DFT results

In-Ga-Zn oxide (amorphous, 2:2:1 metal atomic ratio), O atom (bonded to 3 In; 3.00 Å from the defect) at interstitial H (charge +1; as a hydroxyl; nearest metals In at 2.6 Å, In at 2.8 Å, In at 2.9 Å, In at 3.0 Å and Ga at 3.1 Å) by r2SCAN (remark: such values missed their lab check; a learned potential made the glass) → ¹⁷O quadrupolar coupling constant C_Q 5.47 MHz, η (EFG) 0.30
m-HfO₂ (1̄11) slab in vacuum (P21/c, 5 cation layers), HCl coverage of 3 per 44 Å² on each side by r2SCAN+rVV10 (remark: not checked against measurements) → d_1,2 (cation layers numbered from the surface, mean of both surfaces) 3.141 Å, d_2,3 (cation layers numbered from the surface, mean of both surfaces) 3.146 Å
initially bare rutile-phase TiO₂(110) with O replaced by F (2 F per O) at an areal density of 1.7 O nm⁻², 1.15 nm² surface cell by r2SCAN+rVV10 (remark: a rebuilt layer, which a real surface needn't reach; from a provisional projection; sensitive to the slab's thickness) → ⟨ICOHP⟩ of intact Ti–O back bonds, before modification, surface Ti sites taking up 1 added F -4.03 eV, final-state average ICOHP of the unbroken back bonds to O of surface Ti atoms having 1 added F neighbors -4.20 eV
H₃O⁺-mediated Si–O bond hydrolysis in Si(CH₃)(OH)₂–OSi(OH)₃ (low-k SiCOH cluster model) in aqueous solution, 3 additional explicit water molecules, 1 M etchant, associative mechanism by r2SCAN-D4/SMD//B3LYP-D4 (remark: this method missed its lab check; the change with temperature is unreliable; probably too high, as the hydronium must stay beside the bond) → log10 of the pseudo-first-order Eyring rate constant per bond in s⁻¹ at 80 °C and 1 mol/L etchant -3.2, log10 of the pseudo-first-order Eyring rate constant per bond in s⁻¹ at 160 °C and 1 mol/L etchant -2.2
gas-phase dissociative electron attachment e⁻ + Zn(allyl)Cl → Zn(allyl)⁻ + Cl by r2SCAN-D4//ωB97X-D3(BJ) (remark: not checked against measurements) → reaction threshold energy from thermochemistry at 0 K 3.36 eV
one Pt atom on free-standing monolayer h-BN with a Stone-Wales defect, where it lands from above, in a periodic sheet of 72 atoms by HSE06+rVV10 on r2SCAN+rVV10 geometries (remark: the atom heals the defect) → E_HOMO − E_vac (atom side) -5.75 eV, lowest unoccupied level relative to vacuum on the atom side -2.87 eV
tritantalum pentanitride (Ta₃N₅) (space group Cmcm), O in an interstitial position by DD-RSH-CAM → nearest-neighbour O–N distance, charge state 0 1.50 Å, nearest-neighbour O–Ta distance, charge state -2 1.94 Å
the reaction acac* → CH3C(O)CHC(CH2)O* + H* on Mo(111), acac: acetylacetonate by RPBE//rev-vdW-DF2 (remark: not checked against measurements) → ΔE of reaction with adsorbates at infinite separation -0.26 eV
gaseous CHF2CHF2, name: 1,1,2,2-tetrafluoroethane by ωB97M-V//ωB97X-D3(BJ) (remark: unsure, as CCSD(T) disagrees) → first vertical ionization energy 12.70 eV
one tungsten atom incorporated in delta-phase Ni₂Si at the nickel lattice site 0.7 Å below the (100) surface terminated by nickel, cell edges b₀ < a₀ < c₀ by RPBE on rescaled rev-vdW-DF2 geometries (remark: the same calculation in rev-vdW-DF2 missed its lab check on pure metals; the clean slab may be magnetic) → substitution energy ΔE_sub (W source: solid W, Ni sink: bulk ferromagnetic Ni) 2.24 eV
gaseous BFCl2, name: dichlorofluoroborane by ωB97X-D3(BJ) → d(B–F) 1.316 Å, distance from central B to ligand Cl 1.741 Å, Cl-B-Cl bond angle 121 °, Cl-B-F bond angle 119 °
Al₃YN₄ (space group Cm), P-on-N substitution, ordered alloy, Wyckoff position 2a, coordinated by 4 Al at an average distance of 2.02 Å by r2SCAN with HSE06 band edges (remark: a further charge may be stable) → only stable charge state 0.00 e
In-Ga-Zn oxide (amorphous, 10:1:1 metal atomic ratio), O atom (bonded to 4 In; to 3 In without the defect; 2.54 Å from the defect) at an O vacancy holding two H (charge 0; as two H on metals; the missing O was bonded to 3 In and 1 Zn; nearest metals In at 2.1 Å, In at 2.2 Å, Zn at 2.3 Å, In at 3.1 Å and In at 3.2 Å) by LAK on r2SCAN geometries (remark: such values missed their lab check; a learned potential made the glass; the sign means little, as η is near 1) → ¹⁷O quadrupolar coupling constant C_Q 1.37 MHz
interstitial F at the coincidence interface of C54 TiSi2(001) with bcc Ta(110), 1.18 nm² of interface per impurity atom, 6:15 surface cell coincidence, in-plane misorientation 10.7°, Ta slab strained by 1.6% and 0.2%, a axis shortest and c axis longest by RPBE (remark: not checked against measurements; an idealized interface, with no sites tried inside the Ta) → segregation energy at the most stable site, relative to an interstitial site in bulk TiSi₂ (negative = favourable) -1.88 eV
hafnium-doped R3m InGaZnO₄ with a dopant concentration of 3.1×10²¹ cm⁻³ (25% of the zinc sites), crystal with separate Ga and Zn layers, neutral dopants in a periodic supercell, undoped r2SCAN lattice parameters, without SOC by r2SCAN (remark: not checked against measurements) → Fermi energy measured from the bottom of the conduction band for rigid filling of the undoped host bands with as many electrons 2.683 eV, DOS at the Fermi level in the rigid-band approximation (undoped host, same electron density) 5.6e+21 per eV per cm³
In-Ga-Zn oxide (amorphous, 1:1:2 metal atomic ratio), interstitial H (charge 0; as H on metal; nearest metals Zn at 1.8 Å, Ga at 2.7 Å, Zn at 2.9 Å, In at 2.9 Å and In at 3.2 Å) by r2SCAN (remark: not checked against measurements; a learned potential made the glass; the structure isn't a minimum in HSE06; this form is never the stable one in HSE06) → second-moment width √M_2 of the full In, Ga and H ESR hyperfine envelope 19.8 mT, overall ESR hyperfine broadening from In, Ga and H nuclei (standard deviation σ, single dominant nucleus excluded) 4.7 mT, spin-density participation ratio normalised to a cell of about 160 atoms 0.030
InAs (F-43m) with Be on 6.25% of the In sites (1.1×10²¹ cm⁻³), periodic array of neutral dopants, at the undoped r2SCAN+rVV10 lattice, no spin-orbit coupling by r2SCAN (remark: not checked against measurements) → ε_v − ε_F for the undoped host with a jellium background at matched hole concentration 0.280 eV
low-density amorphous structure of InGaZnO₄ at 5.53 grams per cubic centimetre, Ga atom (bonded to 4 O at 1.82 to 1.88 Å) (the higher in coupling of 2 such), non-defective cell, melt-quench realization 1 by LAK on r2SCAN geometries (remark: such values missed their lab check; a learned potential made the glass) → ⁷¹Ga quadrupole coupling constant (C_Q) 16.8 MHz
the reaction AlH(Me-amd)* → AlH* + Me-amd* on Al/Co-terminated CoAl(110), Me-amd: N,N'-dimethylacetamidinate by rev-vdW-DF2 (remark: this method puts whole depositions too far uphill) → ΔE of reaction with adsorbates at infinite separation 0.75 eV
gas-phase dissociative electron attachment e⁻ + GaMe2(Me-amd) → GaMe2⁻ + Me-amd, Me-amd: N,N'-dimethylacetamidinato by B2GP-PLYP-D3(BJ)//ωB97X-D3(BJ) (remark: not checked against measurements) → reaction threshold energy from thermochemistry at 0 K 3.42 eV
In-Ga-Zn oxide (amorphous, 4:1:1 metal atomic ratio), O atom (neighbours Ga at 1.86 Å (which has 4 O), In at 2.05 Å (5 O), In at 2.10 Å (5 O)), pristine structure from quench run 3, 1 eV line broadening, absolute energy scale set by the measured peak of ZnO by LAK with a full core hole on r2SCAN geometries (remark: not checked against measurements; a learned potential made the glass) → cross section at the 1st of 5 maxima in the O K-edge NEXAFS spectrum 0.99 Mb, O K-edge absorption cross section at the 2nd of 5 peaks 0.66 Mb, O K-edge XANES intensity at the top of peak 3 of 5 (as a cross section) 0.50 Mb, photoabsorption cross-section σ at O K-edge peak 4 of 5 0.53 Mb, photoabsorption cross-section σ at O K-edge peak 5 of 5 0.45 Mb
germanium(II) telluride (GeTe) (space group R3m), polar rhombohedral structure, in tension along [10-10], other stresses relaxed by r2SCAN → ε_trans (⊥ load, ⊥ [1̄21̄0]) at ε_axial = +1% -0.4 %, ε_trans (⊥ load, ⊥ [1̄21̄0]) at ε_axial = +1.75% -0.8 %, ε_trans (⊥ load, ⊥ [1̄21̄0]) at ε_axial = +2.1% -0.7 %
Si-doped SnO₂ (P42/mnm, 3.12% of Sn sites substituted, 8.6×10²⁰ cm⁻³), periodically repeated neutral dopants, lattice constants fixed at the undoped r2SCAN values, no SOC by LAK on r2SCAN geometries (remark: not checked against measurements) → number of free carriers each dopant contributes to the host bands 0.00
surface step WCl₆* + SiH₃* → WCl₅* + SiH₃Cl* on the silicon-terminated (112) face of tetragonal WSi₂ by RPBE//rev-vdW-DF2 (remark: this method puts whole depositions too far uphill) → ΔE of reaction with adsorbates at infinite separation 0.21 eV
gallium interstitial in amorphous Si₄O₅N₂, midgap Fermi level by r2SCAN (remark: not checked against measurements; a learned potential made the glass; the cell was lower at charge 0, which isn't counted) → energetically favored charge state 1 e
formation of CH₃CH(CH₃)O* and SiH₃* from SiH₃OCH(CH₃)₂* on (021)-oriented C49-TiSi₂ with silicon termination (axis convention a < c < b) by harmonic transition-state theory on r2SCAN+rVV10//rev-vdW-DF2 (remark: the same calculation in rev-vdW-DF2 missed its lab check on barriers; DFT didn't follow the whole path) → log10 k_f(200 °C) in s⁻¹ 5.4, log10 k_f(300 °C) in s⁻¹ 6.6, log10 k_f(400 °C) in s⁻¹ 7.5, log10(k_rev/s⁻¹) at 300 °C, per site at unit coverages -6.2, log10 of the reactive sticking coefficient at 300 °C -5.7
2×1-reconstructed clean Ge(001) surface at +1.5% biaxial in-plane strain, reaction SiH3CH3(g) → SiH2CH3* + H* (dissociative adsorption) at the two atoms of one dimer (bare Ge and bare Ge), 2.64 nm² surface cell by transition-state theory on RPBE//r2SCAN+rVV10 (remark: r2SCAN+rVV10 missed its lab check on barriers) → log10 of the number of barrier crossings per second per free site from the gas at 1 Torr, 300 °C -4.9, log10 of the number of barrier crossings per second per free site from the gas at 1 Torr, 400 °C -3.9, log10 of the number of barrier crossings per second per free site from the gas at 1 Torr, 500 °C -3.1
hydroxylated (0001) surface of α-Al₂O₃ with a bridging OH density of 15.3 nm⁻², Hf atom (in Cl2HHfO; bonded to O and 2 Cl, and to 3 O of the surface) of the adsorbed product of the step O-HfCl3* + H2O → O-HfCl2(OH)* + HCl (earlier: HfCl4 binds at O-H and loses Cl as HCl), surface concentration Γ = 0.73 nm⁻² by r2SCAN on r2SCAN+rVV10 geometries (remark: the product may have lower forms) → Bader charge on Hf in the ground state 2.58 e, Bader charge on core-ionised Hf, counting the hole's positive charge 2.68 e, screening electrons gained by the adsorbate with the core hole (Bader count, which overstates charge transfer) 0.39
gas-phase IrH(PF₃)₂⁺ production via e⁻ + IrH(PF₃)₃ → IrH(PF₃)₂⁺ + PF₃ + 2e⁻ by r2SCAN-D4//ωB97X-D3(BJ) (remark: not checked against measurements) → reaction threshold energy from thermochemistry at 0 K 10.31 eV
the Σ3 (112)[1-10] symmetric tilt grain boundary (coherent twin) in bcc V by r2SCAN + Landauer transport (remark: this method missed its lab check; may be that of a magnetically ordered state, which other functionals don't give; may not be converged; its magnetic state is unsure) → areal resistance 1.95 fΩ m², mean electron reflectance 80.5 %, Landauer conductance per unit area 0.4129 ×10¹⁵ S/m²
gaseous CH2Cl, name: chloromethyl radical by ωB97M-V without VV10//ωB97X-D3(BJ) → total dipole moment 1.03 D
gas-phase reaction GaCl2(OiPr) → GaCl2(OH) + propene by r2SCAN-D4//PBE0-D3(BJ) (remark: not checked against measurements) → ΔH‡_298K for a single step 216.7 kJ/mol